DFT results

optB88-vdW//rev-vdW-DF2 predicts that CH₂CH₂OH* on PF₃-precovered Rh(111), 3.0 PF₃ nm⁻² (in-plane cell area 1.01 nm²) (remark: the same calculation in rev-vdW-DF2 missed its lab check on clean surfaces) has a ΔE_f (vs. CH₄(g), H₂O(g), H₂(g)) of 1.19 eV and a coverage-induced change in adsorption energy from the clean surface (positive if weaker) of -0.15 eV.

optB88-vdW//rev-vdW-DF2 predicts that SiHI₂* on CsCl-structured RuSi(110), Ru/Si-terminated, precovered with 10.3 Si nm⁻² (in-plane cell area 0.97 nm²) (remark: the same calculation in rev-vdW-DF2 missed its lab check on clean surfaces) has a ΔE_f (vs. HI(g), SiH₄(g), H₂(g)) of -2.58 eV and a coverage-induced change in adsorption energy from the clean surface (positive if weaker) of 0.86 eV.

HISS gives near-interface N_O in an a-HfO₂/a-In₃GaZn₂O₈ stack (2.6 Å into the amorphous In3GaZn2O8 from interface 1, at a site bonded to 3 In + 1 Zn, Fermi level at the VBM of amorphous In3GaZn2O8, against N2 molecules and O2 molecules) (remark: one site in one model; not checked against measurements) a defect formation energy in charge state 0 of 5.24 eV and a defect formation energy in charge state -1 of 7.08 eV.

rev-vdW-DF2 gives Ni(CH2CHCH2)Cp adsorbed on Ni/Si-terminated NiSi(111) precovered with 5.2 Cl per nm² (in-plane cell area 1.16 nm²) (remark: this method missed its lab check on clean surfaces; the search may have missed a lower arrangement of the layer) a ΔE_form vs. gas-phase CpNi(CH2CHCH2) of -0.68 eV.

r2SCAN+rVV10//rev-vdW-DF2 gives acac adsorbed on Ir(100) (acac: acetylacetonate) (remark: the same calculation in rev-vdW-DF2 missed its lab check) a ΔE_f (vs. CH₄(g), H₂O(g), H₂(g)) of 3.88 eV.

HISS predicts that interstitial fluorine in low-density amorphous InGaZnO₄ (4.75 g/cm³) (site where it relaxes to a fluoride ion in charge state -1, F coordinated to two In atoms at 2.10 and 2.23 Å, E_F at the CBM, relative to ½F₂) (remark: a learned potential made the glass; not checked against measurements; one site in one model; includes a lasting rearrangement of the glass) has a formation energy in charge state -1 of -4.44 eV.

r2SCAN+rVV10//rev-vdW-DF2 gives CH adsorbed on Si-terminated NbSi₂(101̄2) precovered with 3.9 Cl per nm² (in-plane cell area 1.53 nm²) (remark: the same calculation in rev-vdW-DF2 missed its lab check on clean surfaces) a formation energy relative to CH₄(g) and H₂(g) of 0.56 eV and a coverage-induced change in adsorption energy from the clean surface (positive if weaker) of -0.23 eV.

DFT (r2SCAN) gives S on Si's site near the interface of pseudomorphic Si0.75Ge0.25 on Si(001) (2.1 Å into the Si from interface 1, at a site bonded to 4 Si, Fermi level at the VBM of Si0.75Ge0.25, against orthorhombic S8 and Si) (remark: one site in one model; not checked against measurements) a defect formation energy in charge state +2 of 1.16 eV, a defect formation energy in charge state +1 of 1.13 eV and a defect formation energy in charge state 0 of 1.52 eV.

hybrid DFT (HSE06) gives interstitial O near the a-Al₂O₃/a-SiO₂ interface (2.6 Å into the amorphous Al2O3 from interface 1, bonded to 1 Al + 1 Si at charge +1, bonded to 1 Al + 1 Si at charge -2, Fermi level at the VBM of amorphous Al2O3, against O2 molecules) (remark: one site in one model; includes a wider rearrangement of the stack; the defect moves or rebonds away from this site; not converged with the cell's size; an unsure charge correction; its depth differs with its charge; not checked against measurements) a defect formation energy in charge state -2 of 3.71 eV.

HISS gives near-interface C_Hf in an a-HfO₂/a-SiO₂ stack (0.1 Å into the amorphous SiO2 from interface 2, at a site bonded to 7 O, Fermi level at the VBM of amorphous HfO2, against graphite and hcp Hf) (remark: one site in one model; includes a wider rearrangement of the stack; a hybrid's energy for a metal is a doubtful reference; not checked against measurements) a defect formation energy in charge state +1 of 7.26 eV.

DFT (r2SCAN) gives near-interface V_O in a HfO₂/SiO₂/Si(001) heterostructure (4.6 Å into the amorphous HfO2 from interface 3, the second interface of SiO2 with HfO2, at a site bonded to 3 Hf, Fermi level at the VBM of Si, against O2 molecules) (remark: one site in one model; not checked against measurements) a defect formation energy in charge state +1 of 6.55 eV and a defect formation energy in charge state 0 of 6.68 eV.

optB88-vdW//rev-vdW-DF2 predicts that Rh(CO) on Si-terminated MnP-type RhSi(011) (cell axes b < a < c) pre-covered with 2.5 Cl/nm² (in-plane cell area 1.58 nm²) (remark: the same calculation in rev-vdW-DF2 missed its lab check on clean surfaces) has a formation energy relative to Rh(s), CH₄(g), H₂O(g) and H₂(g) of 1.14 eV and a coverage-induced change in adsorption energy from the clean surface (positive if weaker) of -0.07 eV.

r2SCAN+rVV10//rev-vdW-DF2 predicts that an adsorbed H atom on the Al-terminated Al₃Ta(110) surface precovered with 4.3 C₂H₅/nm² (in-plane cell area 1.4 nm²) (remark: the same calculation in rev-vdW-DF2 missed its lab check on clean surfaces) has an E_f [reference species: H₂(g)] of -0.49 eV and a coverage-induced change in adsorption energy from the clean surface (positive if weaker) of -0.54 eV.

RPBE//rev-vdW-DF2 gives Ni(CH₃C(CH₂)CH₃) adsorbed on Al-terminated NiAl(100) (remark: the same calculation in rev-vdW-DF2 missed its lab check) a formation energy (reference species: Ni(s), CH₄(g), H₂(g)) of 2.56 eV.

DFT (r2SCAN) gives an interstitial Ge defect in the near-interface region of a HfO₂/SiO₂/Si₀.₇₅Ge₀.₂₅(001) stack with the Si₀.₇₅Ge₀.₂₅ strained to match Si (0.9 Å into the Si0.75Ge0.25 from interface 4, the lower (001) face of Si0.75Ge0.25 against SiO2, bonded to 3 O at charge +2, bonded to 2 Si at charge -1, Fermi level at the VBM of Si0.75Ge0.25, against Ge) (remark: one site in one model; not checked against measurements) a defect formation energy in charge state +1 of 2.85 eV, a defect formation energy in charge state 0 of 2.07 eV and a defect formation energy in charge state -1 of 3.43 eV.

HISS predicts that interstitial carbon close to the interface of nitridated SiO₂ on the polar faces of 4H-SiC (0.6 Å into the amorphous SiO2 from interface 2, the C face, (000-1), of 4H-SiC against nitrided SiO2, bonded to 2 C at charge +2, bonded to 1 C + 3 Si at charge -2, Fermi level at the VBM of 4H-SiC, against graphite) (remark: one site in one model; includes a wider rearrangement of the stack; the defect moves or rebonds away from this site; not converged with the cell's size; not checked against measurements) has a defect formation energy in charge state +1 of -0.83 eV.

hybrid DFT (HSE06) predicts that an H interstitial near where Al₂O₃ meets the (110) face of In₀.₅Ga₀.₅As (0.3 Å into the amorphous Al2O3 from interface 2, the lower (110) face of In0.5Ga0.5As against Al2O3, bonded to 1 As at charge +1, bonded to 1 Al + 1 Ga at charge -1, Fermi level at the VBM of In0.5Ga0.5As, against H2 molecules) (remark: one site in one model; not checked against measurements) has a defect formation energy in charge state +1 of -0.45 eV.

optB88-vdW//rev-vdW-DF2 predicts that Zr(N(CH3)2) adsorbed on Al-terminated D023-ZrAl3(110) (remark: the same calculation in rev-vdW-DF2 missed its lab check) has a formation energy relative to Zr(s), CH₄(g), NH₃(g) and H₂(g) of 0.78 eV.

RPBE//rev-vdW-DF2 predicts that CH3C(CH)NC(CH2)NC(CH2)CH2 adsorbed on Al/Cu-terminated η2-CuAl(001) (axes b < c < a) (remark: the same calculation in rev-vdW-DF2 missed its lab check) has a ΔE_f (vs. CH₄(g), NH₃(g), H₂(g)) of 11.05 eV.

DFT (r2SCAN) predicts that interstitial H near the a-La₂O₃/a-HfO₂ interface (host a-La₂O₃, depth from interface 1: 0.1 Å, bonded neighbors: 1 O at q = +1, 1 Hf and 2 La at q = -1, Fermi level: VBM of a-La₂O₃, reservoir: H₂ molecules) (remark: one site in one model; the H stays a proton, with its electrons on the stack's own atoms; not checked against measurements) has a defect formation energy in charge state 0 of 1.21 eV.

hybrid DFT (HSE06) gives interstitial In near a-SiO₂ on a-InGaZnO₄, model 2 (2.3 Å into the amorphous InGaZnO4 from interface 1, bonded to 4 O at charge +3, Fermi level at the VBM of amorphous InGaZnO4, against tetragonal In) (remark: one site in one model; includes a wider rearrangement of the stack; the defect moves or rebonds away from this site; not converged with the cell's size; an unsure charge correction; a hybrid's energy for a metal is a doubtful reference; not checked against measurements) a defect formation energy in charge state +3 of -6.98 eV.

HSE06 (relaxed in HSE06) predicts that F at an interstitial site in amorphous In-Zn oxide (In:Zn = 2:1 at. ratio) (site where it relaxes to a fluoride ion in the -1 charge state, d(F–Zn) = 2.07 Å, d(F–In) = 2.18, 2.47 Å, E_F = E_C, μ_F = ½E(F₂)) (remark: a learned potential made the glass; not checked against measurements; one site in one model; the glass itself moved as HSE06 relaxed it) has a formation energy in charge state -1 of -2.83 eV.

r2SCAN+rVV10//rev-vdW-DF2 gives SiH3SiHSiH3 adsorbed on Si-terminated tetragonal WSi2(112) precovered with 4.0 N(CH3)2 per nm² (1.24 nm² cell) (remark: the same calculation in rev-vdW-DF2 missed its lab check on clean surfaces) a formation energy relative to SiH₄(g) and H₂(g) of -0.17 eV and a coverage-induced change in adsorption energy from the clean surface (positive if weaker) of 0.98 eV.

optB88-vdW//rev-vdW-DF2 predicts that SiH2CH3 adsorbed on Si-terminated CoSi2(111) precovered with 1.3 iPr-amd per nm² (1.49 nm² cell, iPr-amd: N,N'-diisopropylacetamidinate) (remark: the same calculation in rev-vdW-DF2 missed its lab check on clean surfaces) has a ΔE_f (vs. CH₄(g), SiH₄(g), H₂(g)) of -0.34 eV.